otherwise H-terminated Si(001)-(2×1) with rebonded SB steps, reaction SiH3Cl(g) → SiH3* + Cl* (dissociative adsorption) at the two atoms of the upper terrace's last dimer (bare Si and bare Si), 4.73 nm² cell; transition-state theory on RPBE//r²SCAN+rVV10 (remark: r2SCAN+rVV10 missed its lab check on barriers); log10 r (r in s⁻¹ per free site), from the gas phase at 1 Torr and 400 °C: -0.6; log10 r (r in s⁻¹ per free site), from the gas phase at 1 Torr and 600 °C: 0.1; log10 r (r in s⁻¹ per free site), from the gas phase at 1 Torr and 800 °C: 0.5; log10 r (r in s⁻¹ per free site), from the gas phase at 1 Torr and 1000 °C: 0.8
amorphous SiO₂ with an areal OH density of 4.1 groups/nm², reaction O-H* + Si(nPr)Cl3 → O-SiCl3* + C3H8 (first ligand exchange), 1.45 nm² cell; transition-state theory on ωB97M-V//r²SCAN+rVV10 with a CCSD(T) cluster correction (remark: r2SCAN+rVV10 missed its lab check on barriers; one patch of a glass that a learned potential made); log10 r (r in s⁻¹ per free site), from the gas phase at 1 Torr and 100 °C: -20.0; log10 r (r in s⁻¹ per free site), from the gas phase at 1 Torr and 200 °C: -16.0; log10 r (r in s⁻¹ per free site), from the gas phase at 1 Torr and 300 °C: -13.3; log10 r (r in s⁻¹ per free site), from the gas phase at 1 Torr and 400 °C: -11.5; log10 k (s⁻¹) for barrier crossing from the adsorbed state, 100 °C: -17.7; log10 k (s⁻¹) for barrier crossing from the adsorbed state, 200 °C: -11.4
Si₀.₅Ge₀.₅(100)-(2×1) slab with every dimer atom bonded to a single F, etch step F2(g) → F (on a further Ge and a further Ge) + F (on its neighbour Si), with the surface's Ge-Ge parted (the first reaction of F2 near the Ge-Si back bond of (*Si)2GeF2; once the site has reacted with 1 F2), at a site where one Ge atom starts bonded to F at 1.72, F at 1.77, Si at 2.39, Si at 2.40 Å, 1.22 nm² cell; transition-state theory on HSE06-D3(BJ)//r²SCAN+rVV10 (remark: r2SCAN+rVV10 missed its lab check on barriers; another bond may react more easily; one random arrangement of the alloy; the saddle may be that of another motion); log10 r (r in s⁻¹ per free site) from the gas phase at 1 Torr, 25 °C: 2.0; log10 r (r in s⁻¹ per free site) from the gas phase at 1 Torr, 250 °C: 2.5; log10 r (r in s⁻¹ per free site) from the gas phase at 1 Torr, 600 °C: 2.9